{"compound": "monoclinic germanium carbide (GeC)", "space_group": "Cm", "system": "Sb_Ge center (site 5 of 5), 1 in 15", "method": "HSE06", "remark": "doubtful", "total spin moment m_s of the cell [Bohr magnetons]": 0.111, "maximum local spin moment [Bohr magnetons]": 0.010}
{"compound": "HfZrO4", "space_group": "I-4m2", "method": "PBE0", "calculated bandgap energy [eV]": 6.50}
{"compound": "monoclinic MgCdCl4", "space_group": "C2/m", "system": "sheet, 1 layer", "method": "r2SCAN", "remark": "doubtful: it includes the strain energy of another functional's geometry", "formation energy from the elements [eV per atom]": -1.73}
{"compound": "triclinic CdZnTe2", "space_group": "P1", "system": "Al_Zn center (site 2 of 2), 1 in 8", "method": "r2SCAN", "remark": "doubtful", "ΔE_sub [eV]": 1.25}
{"compound": "rhombohedral CdZnSeTe", "space_group": "R3m", "system": "Ga_Cd center, 1 in 7", "method": "PBEsol", "remark": "doubtful", "total spin moment m_s of the cell [Bohr magnetons]": 0.332, "maximum local spin moment [Bohr magnetons]": 0.072}
{"compound": "γ-alane", "system": "(010) slab, 7.3 Å film", "method": "PBEsol", "remark": "doubtful: the cells may differ in a second way, such as a distortion that only some of them made, so their differences needn't come from the stated change", "valence band maximum below the vacuum level [eV]": 6.99}
{"compound": "triclinic titanium tribromide (TiBr3)", "space_group": "P-1", "system": "sheet, 1 layer", "method": "PBE+D3(BJ)", "formation energy from the elements [eV per atom]": -1.38}
{"compound": "monoclinic FeNiB2", "space_group": "P21/m", "system": "(010) slab, 9.1 Å film", "method": "vdW-DF-cx", "remark": "doubtful", "density of states within about 0.2 eV of the Fermi energy [states/eV per atom]": 0.456}